Computed values

Y$_2$SrO$_4$ [Fd$\bar{3}$m], negative charge carriers (e⁻) by HSE06 with spin–orbit coupling → highest power factor over relaxation time (with a coefficient of at least 100 microvolt per K, 600 K) 7.5 ×10¹⁰ W/(m K² s), highest power factor over relaxation time (with a coefficient of at least 100 microvolt per K, 900 K) 18 ×10¹⁰ W/(m K² s)